DD-PBE0 predicts that an O vacancy holding one H in amorphous In-Zn oxide (In:Zn = 2:1) (averaged over sites) (remark: a learned potential made the glass; not checked against measurements; in r2SCAN it would probably ionise first at some sites) has a lowest saddle-point energy relative to the metal-bound H state for a single hop to a hydroxyl, q = +1 of 1.21 eV and a lowest single-jump barrier, M–H → M′–H, charge +1 of 1.23 eV. rev-vdW-DF2 gives the reaction OSiO* → SiO* + O* on Ru(0001) a Si–O distance in the transition state, breaking bond of 2.12 Å, an absolute value of the transition-state imaginary frequency, frozen slab of 173 1/cm, a net atomic Bader charges summed over the adsorbate in the transition state of -0.63 e and a zero-point energy correction to the forward activation energy of -0.04 eV. r²SCAN+rVV10 predicts that atomic O adsorbed on a free monolayer of h-BN (0.74 adsorbates per nm²) has a Q_Bader(adsorbate), net of -0.85 e, an adsorption-induced vacuum level shift of 0.25 eV and an absolute value of the Hirshfeld magnetic moment on the adsorbate of 0.00 μ_B. r²SCAN-D4//ωB97X-D3(BJ) predicts that gaseous GeMe2I (name: iododimethylgermanium) (remark: not checked against measurements; probably a little low, as the bonds to iodine come out too short) has an electron affinity (vertical) of 1.24 eV and an anion vertical electron detachment energy (VEDE) of 2.60 eV. r²SCAN+rVV10 predicts that a free-standing ZrO2 slab (parent phase: polar orthorhombic Pca21, orientation: (110), cation layers: 8) (polar along c, each face carrying 3 H2O per 37 Å² surface cell) (remark: the same calculation in HSE06 missed its lab check; sensitive to the arrangement of H; the k-mesh can miss a band edge) has an ionization energy from the bulk VBM averaged over both surfaces of 5.87 eV. transition-state theory on rev-vdW-DF2//r²SCAN+rVV10 gives the reaction O-H* + Ru(EtCp)2 → O-Ru(EtCp)* + EtCpH (Ru(EtCp)2 = bis(ethylcyclopentadienyl)ruthenium) at a full inhibitor layer of pivalic acid (bound by tBuCOOH + OH* → C5H9O2* + H2O; 2.8 per nm²) on a-SiO2 with an OH site density of 4.1 sites/nm² (1.45 nm² supercell, gas pressure 10 Pa) (remark: not checked against measurements; one patch of a glass that a learned potential made; the slab has a lower form; with estimated vibrations) an Arrhenius activation energy for reaction from the adsorbed state (250 °C) of 3.34 eV, a base-10 logarithm of the unimolecular rate constant from the adsorbed state in s⁻¹ at 250 °C of -21.1, a lg(k_rev/s⁻¹), T = 250 °C of 6.3 and a log10 γ (γ = reaction probability per collision) at 250 °C of -34.9. PBE0-D3(BJ)//ωB97X-D3(BJ) gives the gas-phase dissociation GaMe(nBu) → Ga(nBu) + CH3 (remark: not checked against measurements) a bond dissociation energy (BDE) at 0 K of 1.51 eV. PBEsol + Landauer transport gives the sigma-3 asymmetric tilt grain boundary (55-7)/(-1-13) with tilt axis [1-10] in fcc Cu (remark: the same calculation in r2SCAN missed its lab check) a RA of 0.118 fΩ m², a R̄ (incident from (55-7) grain) of 10.9 %, a R̄ (incident from (-1-13) grain) of 12.5 % and a Landauer conductance per unit cross-sectional area of 0.9950 ×10¹⁵ S/m². HSE06 on r²SCAN geometries predicts that an O atom (bonded to 1 In and 3 Zn at 1.93 to 2.16 Å) in amorphous In-Zn mixed oxide with a molar In-to-Zn ratio of 1:2 (quenched sample no. 1, free of defects) (remark: such values missed their lab check; a learned potential made the glass) has a ¹⁷O quadrupole coupling constant (C_Q) of -2.51 MHz. PBEsol (partly with r²SCAN force constants) + T-matrix and Boltzmann transport predicts that Zr on Mg's site in MgO (Fm-3m) (charge +2, no free-carrier scattering) (remark: the same calculation in r2SCAN missed its lab check on dopants that give free carriers; the defect's scattering is probably a little low) has a defect density threshold for 10% suppression of κph at T = 300 K of 2.3e+19 cm^-3 and a defect density threshold for 50% suppression of κph at T = 300 K of 3.6e+20 cm^-3. GGA-PBEsol gives interstitial B in rutile SnO2 (P42/mnm) (in the lowest form on its migration path) (remark: not checked against measurements) a P_min (q = +3, EF at VBM), lowest principal value of the elastic dipole tensor Pij (P > 0 for expansion) of 3.2 eV, a middle eigenvalue of the elastic dipole tensor, charge state +3, EF at the valence band maximum (positive for lattice expansion) of 3.2 eV and a maximum eigenvalue of the elastic dipole tensor Pij for q = +3 and EF = E_VBM (positive = expansive) of 9.4 eV. r²SCAN+rVV10 predicts that the reaction N-H* + HfCl4 → N-HfCl3* + HCl at a full inhibitor layer of methanesulfonic acid (bound by MeSO3H + NH2* → CH3SO3* + NH3; 3.4 per nm²) on amorphous Si3N4 with 4.3 NH2 and 4.3 NH per nm² (1.16 nm² cell) (remark: not checked against measurements; its edge-sharing tetrahedra may be unusually reactive; one patch of a glass that a learned potential made; the slab has a lower form) has an ETS relative to the separated reactants of 0.80 eV, an activation energy from the adsorbed state of 2.21 eV, a ΔE‡ shift of the TS level by the inhibitor (inhibited − uninhibited, best site on each) of 2.09 eV, a ΔE, separated reactants → adsorbed products of -0.33 eV and an overall reaction energy, separated reactants to separated products of -0.05 eV. rev-vdW-DF2 predicts that a rhombohedral-stacked MoS2 bilayer in the AbA BcB configuration (with -4% biaxial strain applied, stacking notation starts at the bottom, capitals mark anions) (remark: not checked against measurements) has a potential step (top vacuum minus bottom vacuum) of -46.9 mV, a rigid-layer shear mode frequency of 21.2 1/cm, an out-of-plane rigid-layer mode frequency of 35.8 1/cm, an EVB(K) − E_(VB−1)(K) of 51 meV and a site-averaged interlayer electrostatic potential difference φ_upper − φ_lower of -44.7 mV. r²SCAN predicts that phosphorus at the aluminum position in alpha-aluminum oxide (R-3c) has a r_min(P–O), charge state q = +2 of 1.69 Å, a P displacement from the ideal lattice site, charge state +2 of 0.09 Å, a r_min(P–O), charge state q = 0 of 1.72 Å, a P displacement from the ideal lattice site, charge state 0 of 0.26 Å, a r_min(P–O), charge state q = -1 of 1.89 Å and a P displacement from the ideal lattice site, charge state -1 of 0.61 Å. r²SCAN gives the 24 Zn atoms in low-density a-InGaZnO4 model with ρ = 4.75 g·cm⁻³ (quenched sample no. 3, free of defects) (remark: not checked against measurements; a learned potential made the glass) a σ of the initial-state Zn 1s CLS over atoms of 0.27 eV, a min. Zn 1s ΔEB (initial state, vs. mean) of -0.62 eV and a maximum initial-state Zn 1s binding-energy shift relative to the mean over these atoms of 0.63 eV. scalar-relativistic PBE0 predicts that an isolated system of one neutral potassium atom and one neutral manganese atom (lowest electronic state found, relative to the separated-atom limit) (remark: not checked against measurements) has a two-body interaction energy at 1.8 Å separation of 4.301 eV, a two-body interaction energy at 2 Å separation of 2.643 eV, a two-body interaction energy at 2.2 Å separation of 1.705 eV, a two-body interaction energy at 2.4 Å separation of 1.110 eV, a two-body interaction energy at 2.6 Å separation of 0.726 eV and a two-body interaction energy at 2.8 Å separation of 0.458 eV.